DFT results

Co substituting for Ga (6-fold site) in a sheet of Ga2S3 (1 in 16) was studied in HSE06, where its substitution energy equals 0.6 eV. A Cl_Te center in Sc7Te in Cmcm, #63 (1 in 4) was studied in SevenNet-l3i5 (machine-learned potential) (remark: doubtful: it relaxed to a cell whose proportions differ from the given one's by over 8%), where its substitution energy equals 0.2 eV. Within r2SCAN, an As_Se center (site 2 of 2) in Cd3SSe2 in P31m, #157 (1 in 12) is found to have a substitution energy of 2.4 eV. Within PET-MAD-S 1.6 (machine-learned potential), Pd substituting for Al (site 2 of 2) in D022 TiAl3 in I4/mmm (1 in 27) is found to have a substitution energy of -0.4 eV. Cl substituting for S (site 3 of 3) in La3TiAlS7 in P63 (1 in 14) was studied in PBEsol, where its substitution energy equals 0.1 eV. Within r2SCAN, a S_F center (site 2 of 3) in Pd2F5 in P-1, #2 (1 in 20) (remark: doubtful: it includes the strain energy of another functional's geometry) is found to have a substitution energy of 2.1 eV. A P_As center in Sc3AsS2 in P-3m1, #164 (1 in 4) was studied in r2SCAN, where its substitution energy equals -0.3 eV. Within MACE-MPA-0 (machine-learned potential), a Zr_Ti center in BaSrTiSe4 in P2_1/m, #11 (1 in 4) is found to have a substitution energy of -0.2 eV. Within r²SCAN+rVV10, a Si_O center (next to 4 Ca) in pyrochlore calcium pyrotantalate (1 in 28) (remark: doubtful: it includes the strain energy of another functional's geometry) is found to have a substitution energy of 10.7 eV. Mo substituting for V (site 1 of 2) in TaNbV2O6 in R3 (1 in 8) was studied in r2SCAN, where its substitution energy equals 2.2 eV. A Sc_Ti center in TiMo3 in Fm-3m, #225 (1 in 8) was studied in PBEsol, where its substitution energy equals 1.0 eV. Nb substituting for Ta (site 2 of 3) in TiTa3Mo4 in P4/mmm (1 in 12) was studied in HSE06, where its substitution energy equals 0.1 eV. A Cd_V center in L12 VIr3 (1 in 8) was studied in r²SCAN+SOC, where its substitution energy equals 2.6 eV. Within r2SCAN, an Ag_Bi center in trirutile-type MgBi2O6 (1 in 8) is found to have a substitution energy of 5.4 eV. A Re_Pd center in Pd2In3 in P-3m1, #164 (1 in 12) was studied in r²SCAN+SOC (remark: doubtful: it includes the strain energy of another functional's geometry), where its substitution energy equals 2.8 eV. A Sn_Ta center in TaMoN in P4/nmm, #129 (1 in 8) was studied in optB88-vdW (remark: doubtful: it includes the strain energy of another functional's geometry), where its substitution energy equals 4.5 eV.